{"compound": "BN", "space_group": "F-43m", "system": "vanadium (V, which isn't a vacancy) on B's site, charge 0, spin 1, about Td symmetry, nucleus: B with 4 N at 1.52 to 1.58 Å, 2.61 Å from the atom with the most spin, mean of 12 alike", "method": "HSE06 hybrid DFT", "¹¹B quadrupolar coupling constant CQ [MHz]": 0.34, "EFG asymmetry (Vxx − Vyy)/Vzz": 0.42, "net unpaired spin inside the atomic Voronoi polyhedron [electrons]": 0.010, "PAW-sphere s spin population of the atom [electrons]": 0.003, "integrated p spin density inside the atomic PAW sphere [electrons]": 0.006}